Crystal & System & Theory & Remark & Log10 of the Eyring rate per bond in s⁻¹ (80 °C, in pure water) & Log10 of the Eyring rate per bond in s⁻¹ (160 °C, in pure water) \\
\hline
hydrolytic Sn–N bond scission by H2O in aqueous solution (oxidised tin nitride surface modelled as a SnF$_{3}$-NHSn(OH)$_{3}$ cluster) & 3 further explicit waters, in pure water, hydrolysis & PBE0-D3(BJ)/SMD//B3LYP-D4 & this method missed its lab check; the change with temperature is unreliable; the metal has fewer neighbors than in many solids, so may react far more easily than its film; the metal may hold too few waters; ωB97M-V's barriers on metals are below measured ones; forms with a further bridge, which can be much lower, were left out & 0.2 & 2.6 \\